AcNa9Si4S12 (C2, No. 5) by r2SCAN → per-atom electron population of the occupied Ac(6d) states 1.7, per-atom electron population of the occupied Ac(5f) states 0.4, Ac 5f-band center vs. VBM (occupied states) -2.65 eV, per-atom electron population of the occupied Si(3p) states 2.3, per-atom electron population of the occupied S(3p) states 4.9, S 3p-band center vs. VBM (occupied states) -1.94 eV
PdBaCsO3 (C2/m, No. 12) by r2SCAN → splitting between the top valence band and the next same-spin band 0.00 eV